Simulation summary

[vdW-DF-cx] FeAs (Pnma), on the lattice of FeP (remark: doubtful): near-Fermi-level density of states (DOS, window half-width ≈ 0.2 eV) = 0.329 states/eV per atom
[DFT (r2SCAN)] MnIrB2P2 (P1) (remark: doubtful): near-Fermi-level density of states (DOS, window half-width ≈ 0.2 eV) = 0.155 states/eV per atom
[DFT (PBE)] Nb2TiCN2 (I4mm), -1.6% uniaxial strain along [001]: near-Fermi-level density of states (DOS, window half-width ≈ 0.2 eV) = 0.405 states/eV per atom, energy relative to the unstrained structure = 5.144 meV/atom, σ (uniaxial, tension positive) = -9.866 GPa
[DFT (PBEsol)] Al2Ni (I4/mmm): near-Fermi-level density of states (DOS, window half-width ≈ 0.2 eV) = 0.271 states/eV per atom, average vF = 7.685 10⁵ m/s